CdGe2 in R-3m; HSE06; calculated band gap 0.00 eV
BaAu2SnS2Se2 in C2; PBEsol; formation energy -0.72 eV per atom
intermetallic Co₂NiCu₃Sn₆ in #148, at 12 GPa; PET-OMAD-S (machine-learned potential); volume 15.8 Å³ per atom
Cd3HgSe4 in R3m; r2SCAN; lowest optical phonon at the zone centre (negative if imaginary) 20.64 cm⁻¹; lattice thermal conductivity across the c axis at 300 K 1.893 W/(m K)
ThNa₂Br₃Cl₃ in #157; rVV10; bulk modulus 14 GPa
SrAl2 in I41/amd, on the lattice of SrZn2; vdW-DF-C09; density of states within about 0.2 eV of the Fermi level 0.684 states/eV per atom
intermetallic La₄NiIn₃ in #25; LDA (remark: doubtful: it includes the strain energy of another functional's geometry); formation energy -0.35 eV per atom
tin silicide SnSi₅ in #44; PBEsol; lattice constant a 3.960 Å; lattice constant b 11.88 Å; lattice constant c 5.620 Å; density 3.255 g/cm³; mean distance to the nearest neighbour 2.382 Å; shortest distance from Sn to its first shell of neighbours 2.547 Å
Mg3HgS4 in P-43m; r2SCAN; lattice constant a 5.724 Å; density 3.558 g/cm³; mean distance to the nearest neighbour 2.465 Å; shortest distance from S to its first shell of neighbours 2.451 Å; longest distance from S to its first shell of neighbours 2.565 Å
SnPb₂S₂Se in #139; PBEsol; formation energy -0.51 eV per atom
CoPdO₂ delafossite, +0.8% biaxial strain in the (10-10) plane; PBEsol; volume 10.2 Å³ per atom
hafnium ruthenium boride HfRu₂B₂ in #139; HISS+SOC (remark: doubtful: this method may have relaxed the cell to another structure than the given one); lowest optical phonon at the zone centre (negative if imaginary) 43.48 cm⁻¹
A15 AuNb₃, -0.5% biaxial strain in the (110) plane; HSE06; density of states within about 0.2 eV of the Fermi level 1.255 states/eV per atom; energy relative to the unstrained cell 0.461 meV/atom; mean in-plane stress, positive in tension -1.091 GPa
Li2TlI3 in P-4m2; SCAN; calculated band gap 3.15 eV
Ni2SnPbO6 in R3; HISS; calculated band gap 3.20 eV
LaSc2Cu in P4mm; r2SCAN; density of states within about 0.2 eV of the Fermi level 1.602 states/eV per atom; mean Fermi velocity 1.865 10⁵ m/s